Calculated properties

| Formula | Symmetry | Case | Functional | Remark | Result | experimental value |
|---|---|---|---|---|---|---|
| PAsO4 | #62 | free-standing 2D crystal, number of layers: 2 | SevenNet-0+D3(BJ) (machine-learned potential) | - | cleavage energy Ecl 0.8 J/m² | - |
| ferroelectric LN | - | (11-20) face, 7.7 Å thin film | HSE06@PBE | - | EA 3.6 eV | LiNbO3 (R3c): electron affinity 1.5 eV |
| Cu2ZnSnS4 | I-4 | neutral Sn-on-Zn antisite, 32-atom cell | DFT-PBEsol | - | average outward displacement of the defect's nearest neighbors 0.281 angstrom; maximum displacement of a host atom from its unrelaxed position 0.820 angstrom | - |
| Hf3S4Se2 | #8 | free-standing 2D crystal, number of layers: 2 | PBE+D3(BJ) | - | cleavage energy Ecl 0.4 J/m² | - |
| Si2N2O | Cmc21 | neutral O vacancy, 40-atom cell, from the pure elements | DFT-PBEsol | doubtful | defect formation enthalpy ΔHf 5.6 eV | - |
| ordered Cd0.5Zn0.5Cl2 | #12 | free-standing 2D crystal, thickness 1 layer | PET-OMAD-S+D3(BJ) (machine-learned potential) | - | ΔEf -1.1 eV per atom | - |
| alpha-lead monoxide | #129 | free-standing 2D crystal, number of layers: 3 | PBE0@PBE | - | ionization potential 5.2 eV | - |
| zinc-blende InSb | F-43m | (110) surface, 7.0 Å film | revPBE | doubtful: it includes the strain energy of another functional's geometry | specific surface energy 0.3 J/m² | - |
| NiPdGe | #129 | (001) face, 18.9 Å thin film | DFT (r2SCAN) | doubtful: it includes the strain energy of another functional's geometry | specific surface energy 1.2 J/m² | - |
| InSc2YN4 | #25 | neutral Ne interstitial (Ne_i), biaxially strained by +2% in the (001) plane (ordered-cell indices), supercell of 32 atoms | DFT-PBEsol | - | maximum displacement of a host atom from its unrelaxed position 0.418 angstrom | - |
| PdCoNi | #156 | (11-20) face, 3.9 Å thin film | DFT-PBE | - | average DOS within approximately ±0.2 eV of the Fermi level 1.436 states/eV per atom; near-EF spin polarization -74.48 %; largest single-site spin moment (m_max) 2.078 Bohr magnetons | - |
| NiFe | R-3m | (11-20) surface, 7.4 Å film | DFT-PBE | doubtful: it includes the strain energy of another functional's geometry | specific surface energy 2.2 J/m² | - |